First-principles data

formula	system	theory	remark	C_Q(²H) [MHz]	quadrupolar asymmetry parameter η_Q
amorphous indium gallium zinc oxide with an atomic ratio of In:Ga:Zn = 1:3:2	H atom (neighbours In at 1.84 Å (which has 4 O), In at 2.29 Å (5 O); nearest O at 2.47 and 2.47 Å) at interstitial H (charge -1; as H on metal; nearest metals In at 1.8 Å, In at 2.3 Å, Ga at 2.4 Å, Ga at 2.7 Å and Ga at 3.1 Å)	DFT (r2SCAN)	such values missed their lab check, which had only other elements; a learned potential made the glass; usually not the lowest form at this charge; includes a lasting rearrangement of the glass	0.048	0.20
Ga-Zn-O in the amorphous phase (Ga:Zn at. ratio 1:5)	H atom (neighbours Zn at 1.62 Å (which has 3 O), Zn at 1.66 Å (3 O); nearest O at 2.44 and 2.91 Å) at an O vacancy holding one H (charge -1; as H on metal; the missing O was bonded to 5 Zn; nearest metals Zn at 2.0 Å, Zn at 2.0 Å, Zn at 2.2 Å, Zn at 2.4 Å and Zn at 2.5 Å)	LAK on r²SCAN geometries	such values missed their lab check, which had only other elements; a learned potential made the glass; it may ionize in a larger cell; metals trap two of the electrons, and in HSE06 such forms are almost never as stable as charge +1	0.079	0.36
amorphous indium gallium zinc oxide with an atomic ratio of In:Ga:Zn = 4:1:1	H atom (of a hydroxyl; nearest O at 1.018 and 1.60 Å; its O has In at 2.21 Å (which has 6 O), In at 2.25 Å (6 O), In at 2.30 Å (6 O)) at interstitial H (charge +1; as a hydroxyl; nearest metals In at 2.5 Å, In at 2.6 Å, In at 2.6 Å, In at 2.7 Å and Ga at 2.8 Å)	HSE06 on r²SCAN geometries	such values missed their lab check, which had only other elements; a learned potential made the glass	0.155	0.06
In-Zn-O in the amorphous phase (In:Zn at. ratio 1:2)	H atom (neighbours Zn at 1.66 Å (which has 4 O), Zn at 1.67 Å (3 O); nearest O at 2.50 and 2.58 Å) at an O vacancy holding one H (charge +1; as H on metal; the missing O was bonded to 5 Zn; nearest metals Zn at 1.9 Å, Zn at 2.0 Å, Zn at 2.1 Å, Zn at 2.4 Å and Zn at 2.5 Å)	HSE06 on r²SCAN geometries	such values missed their lab check, which had only other elements; a learned potential made the glass	0.065	0.41
In-Ga-O in the amorphous phase (In:Ga at. ratio 1:5)	H atom (neighbours Ga at 1.54 Å (which has 3 O); nearest O at 2.59 and 2.77 Å) at an O vacancy holding one H (charge -1; as H on metal; the missing O was bonded to 1 In and 2 Ga; nearest metals Ga at 1.7 Å, In at 1.9 Å, Ga at 2.1 Å, Ga at 3.1 Å and Ga at 3.6 Å)	LAK on r²SCAN geometries	such values missed their lab check, which had only other elements; a learned potential made the glass; metals trap two of the electrons, and in HSE06 such forms are almost never as stable as charge +1	0.084	0.02
Ga-Zn-O in the amorphous phase (Ga:Zn at. ratio 1:1)	H atom (neighbours Zn at 1.54 Å (which has 2 O), Zn at 1.79 Å (4 O); nearest O at 2.26 and 2.61 Å) at an O vacancy holding one H (charge +1; as H on metal; the missing O was bonded to 1 Ga and 3 Zn; nearest metals Zn at 2.0 Å, Zn at 2.0 Å, Ga at 2.1 Å, Zn at 2.1 Å and Ga at 3.2 Å)	LAK on r²SCAN geometries	such values missed their lab check, which had only other elements; a learned potential made the glass	0.101	0.05
In-Zn-O in the amorphous phase (In:Zn at. ratio 5:1)	H atom (neighbours Zn at 1.69 Å (which has 3 O), In at 1.98 Å (5 O); nearest O at 2.57 and 2.60 Å) at interstitial H (charge -1; as H on metal; nearest metals Zn at 1.7 Å, In at 2.0 Å, Zn at 2.5 Å, Zn at 3.2 Å and In at 3.3 Å)	LAK on r²SCAN geometries	such values missed their lab check, which had only other elements; a learned potential made the glass; usually not the lowest form at this charge	0.038	0.86
Ga-Zn-O in the amorphous phase (Ga:Zn at. ratio 2:1)	H atom (neighbours Ga at 1.65 Å (which has 3 O), Zn at 1.84 Å (3 O); nearest O at 2.59 and 2.71 Å) at an O vacancy holding one H (charge +1; as H on metal; the missing O was bonded to 2 Ga and 1 Zn; nearest metals Zn at 1.9 Å, Ga at 2.0 Å, Ga at 2.5 Å, Ga at 3.1 Å and Ga at 3.2 Å)	HSE06 on r²SCAN geometries	such values missed their lab check, which had only other elements; a learned potential made the glass	0.063	0.33
amorphous indium gallium zinc oxide with an atomic ratio of In:Ga:Zn = 3:1:2	H atom (of a hydroxyl; nearest O at 1.007 and 1.66 Å; its O has Ga at 1.92 Å (which has 4 O), Zn at 2.21 Å (3 O), In at 2.23 Å (6 O)) at interstitial H (charge -1; as a hydroxyl; nearest metals Ga at 2.3 Å, Zn at 2.6 Å, In at 2.7 Å, Ga at 2.8 Å and In at 2.8 Å)	HSE06 on r²SCAN geometries	such values missed their lab check, which had only other elements; a learned potential made the glass; it may ionize in a larger cell; metals trap two of the electrons, and in HSE06 such forms are almost never as stable as charge +1	0.180	0.05
amorphous indium gallium zinc oxide with an atomic ratio of In:Ga:Zn = 2:3:1	H atom (neighbours Ga at 1.53 Å (which has 3 O); nearest O at 2.59 and 2.81 Å) at an O vacancy with one H 2.5 Å away (charge -1; as H on metal; the missing O was bonded to 2 Ga and 1 Zn; the metals nearest to the vacant site are Ga at 1.4 Å, Zn at 1.6 Å, Ga at 2.9 Å, Ga at 3.4 Å and Zn at 3.4 Å)	HSE06 on r²SCAN geometries	such values missed their lab check, which had only other elements; a learned potential made the glass; metals trap two of the electrons, and in HSE06 such forms are almost never as stable as charge +1	0.083	0.05
Ga-Zn-O in the amorphous phase (Ga:Zn at. ratio 5:1)	H atom (neighbours Zn at 1.61 Å (which has 3 O), Ga at 1.75 Å (4 O); nearest O at 2.35 and 2.41 Å) at interstitial H (charge -1; as H on metal; nearest metals Zn at 1.6 Å, Ga at 1.7 Å, Ga at 3.0 Å, Ga at 3.1 Å and Ga at 3.6 Å)	DFT (r2SCAN)	such values missed their lab check, which had only other elements; a learned potential made the glass; usually not the lowest form at this charge	0.065	0.43
amorphous In-Ga-Zn oxide (In:Ga:Zn = 2:1:3)	H atom (of a hydroxyl; nearest O at 0.975 and 2.00 Å; its O has In at 2.16 Å (which has 6 O), In at 2.20 Å (6 O), In at 2.36 Å (6 O)) at interstitial H (charge +1; as a hydroxyl; nearest metals In at 2.5 Å, Zn at 2.6 Å, In at 2.6 Å, Zn at 2.7 Å and Zn at 2.8 Å)	DFT (r2SCAN)	such values missed their lab check, which had only other elements; a learned potential made the glass	0.266	0.05
amorphous In-Ga-Zn oxide (In:Ga:Zn = 3:2:1)	H atom (neighbours In at 1.79 Å (which has 5 O), Ga at 1.97 Å (4 O), Zn at 2.00 Å (4 O); nearest O at 2.16 and 2.42 Å) at interstitial H (charge -1; as H on metal; nearest metals In at 1.8 Å, Ga at 2.0 Å, Zn at 2.0 Å, Ga at 2.8 Å and Ga at 3.1 Å)	HSE06 on r²SCAN geometries	such values missed their lab check, which had only other elements; a learned potential made the glass; usually not the lowest form at this charge	0.053	0.60
In-Zn-O in the amorphous phase (In:Zn at. ratio 2:1)	H atom (neighbours In at 1.83 Å (which has 4 O), In at 1.91 Å (5 O); nearest O at 2.88 and 2.95 Å) at an O vacancy holding one H (charge -1; as H on metal; the missing O was bonded to 3 In; nearest metals In at 1.8 Å, In at 2.0 Å, In at 3.0 Å, In at 3.5 Å and Zn at 3.5 Å)	DFT (r2SCAN)	such values missed their lab check, which had only other elements; a learned potential made the glass; it may ionize in a larger cell; metals trap two of the electrons, and in HSE06 such forms are almost never as stable as charge +1; includes a lasting rearrangement of the glass	0.077	0.05
amorphous indium gallium zinc oxide with an atomic ratio of In:Ga:Zn = 3:1:1	H atom (neighbours Zn at 1.73 Å (which has 4 O), In at 1.88 Å (3 O); nearest O at 2.42 and 2.61 Å) at an O vacancy holding two H (charge 0; as two H on metals; the missing O was bonded to 2 In and 1 Ga; nearest metals In at 1.8 Å, Ga at 2.0 Å, In at 2.9 Å, Zn at 3.1 Å and In at 3.3 Å)	LAK on r²SCAN geometries	such values missed their lab check, which had only other elements; a learned potential made the glass; includes a lasting rearrangement of the glass	0.053	0.41
amorphous indium gallium zinc oxide with an atomic ratio of In:Ga:Zn = 5:1:3	H atom (of a hydroxyl; nearest O at 0.980 and 2.00 Å; its O has Zn at 1.98 Å (which has 4 O), In at 2.23 Å (6 O)) at interstitial H (charge -1; as a hydroxyl; nearest metals Zn at 2.4 Å, Zn at 2.5 Å, In at 2.7 Å, In at 3.0 Å and Zn at 3.1 Å)	HSE06 on r²SCAN geometries	such values missed their lab check, which had only other elements; a learned potential made the glass; it may ionize in a larger cell; metals trap two of the electrons, and in HSE06 such forms are almost never as stable as charge +1	0.252	0.03
In-Ga-O in the amorphous phase (In:Ga at. ratio 2:1)	H atom (neighbours Ga at 1.75 Å (which has 4 O), Ga at 1.77 Å (4 O); nearest O at 2.56 and 2.69 Å) at an O vacancy holding two H (charge +2; as one H on metal and a hydroxyl; the missing O was bonded to 1 In and 2 Ga; nearest metals Ga at 1.8 Å, Ga at 2.0 Å, In at 2.6 Å, In at 3.3 Å and In at 3.3 Å)	DFT (r2SCAN)	such values missed their lab check, which had only other elements; a learned potential made the glass; includes a lasting rearrangement of the glass	0.073	0.08
amorphous indium gallium zinc oxide with an atomic ratio of In:Ga:Zn = 1:4:1	H atom (of a hydroxyl; nearest O at 0.961 and 2.34 Å; its O has Zn at 1.96 Å (which has 4 O), Ga at 2.12 Å (5 O), In at 2.52 Å (6 O)) at interstitial H (charge -1; as a hydroxyl; nearest metals Ga at 2.4 Å, Zn at 2.4 Å, Ga at 2.5 Å, Ga at 2.5 Å and In at 2.8 Å)	LAK on r²SCAN geometries	such values missed their lab check, which had only other elements; a learned potential made the glass; metals trap two of the electrons, and in HSE06 such forms are almost never as stable as charge +1	0.314	0.07
Ga2O3 in the amorphous state	H atom (of a hydroxyl; nearest O at 0.973 and 2.39 Å; its O has Ga at 1.90 Å (which has 5 O), Ga at 2.10 Å (6 O)) at interstitial H (charge +1; as a hydroxyl; nearest metals Ga at 2.3 Å, Ga at 2.6 Å, Ga at 2.7 Å, Ga at 2.7 Å and Ga at 2.9 Å)	LAK on r²SCAN geometries	such values missed their lab check, which had only other elements; a learned potential made the glass	0.276	0.07
In2O3 in the amorphous state	H atom (of a hydroxyl; nearest O at 1.022 and 1.58 Å; its O has In at 2.11 Å (which has 6 O), In at 2.24 Å (6 O), In at 2.40 Å (5 O)) at interstitial H (charge -1; as a hydroxyl; nearest metals In at 2.4 Å, In at 2.5 Å, In at 2.7 Å, In at 2.9 Å and In at 2.9 Å)	HSE06 on r²SCAN geometries	such values missed their lab check, which had only other elements; a learned potential made the glass; it may ionize in a larger cell; metals trap two of the electrons, and in HSE06 such forms are almost never as stable as charge +1; includes a lasting rearrangement of the glass	0.146	0.14
In-Ga-O in the amorphous phase (In:Ga at. ratio 1:2)	H atom (neighbours Ga at 1.53 Å (which has 3 O); nearest O at 2.43 and 2.58 Å) at an O vacancy holding two H (charge 0; as two H on metals; the missing O was bonded to 2 Ga; nearest metals Ga at 1.7 Å, Ga at 1.9 Å, Ga at 2.6 Å, In at 3.4 Å and In at 3.5 Å)	LAK on r²SCAN geometries	such values missed their lab check, which had only other elements; a learned potential made the glass; includes a lasting rearrangement of the glass	0.089	0.12
In-Zn-O in the amorphous phase (In:Zn at. ratio 1:5)	H atom (of a hydroxyl; nearest O at 1.001 and 1.69 Å; its O has Zn at 2.03 Å (which has 4 O), Zn at 2.04 Å (4 O), In at 2.42 Å (6 O)) at interstitial H (charge -1; as a hydroxyl; nearest metals Zn at 2.4 Å, Zn at 2.4 Å, In at 2.6 Å, Zn at 2.7 Å and In at 2.9 Å)	DFT (r2SCAN)	such values missed their lab check, which had only other elements; a learned potential made the glass; it may ionize in a larger cell; metals trap two of the electrons, and in HSE06 such forms are almost never as stable as charge +1	0.190	0.03
amorphous indium gallium zinc oxide with an atomic ratio of In:Ga:Zn = 1:1:2	H atom (of a hydroxyl; nearest O at 0.979 and 2.00 Å; its O has Ga at 2.07 Å (which has 5 O), In at 2.12 Å (4 O)) at interstitial H (charge +1; as a hydroxyl; nearest metals Ga at 2.5 Å, In at 2.6 Å, In at 2.7 Å, Ga at 2.9 Å and Zn at 3.0 Å)	HSE06 on r²SCAN geometries	such values missed their lab check, which had only other elements; a learned potential made the glass	0.256	0.07
In-Ga-O in the amorphous phase (In:Ga at. ratio 1:1)	H atom (neighbours Ga at 1.67 Å (which has 3 O), In at 1.84 Å (4 O); nearest O at 2.38 and 2.45 Å) at interstitial H (charge -1; as H on metal; nearest metals Ga at 1.7 Å, In at 1.8 Å, Ga at 2.7 Å, In at 3.1 Å and Ga at 3.3 Å)	HSE06 on r²SCAN geometries	such values missed their lab check, which had only other elements; a learned potential made the glass; usually not the lowest form at this charge; includes a lasting rearrangement of the glass	0.092	0.18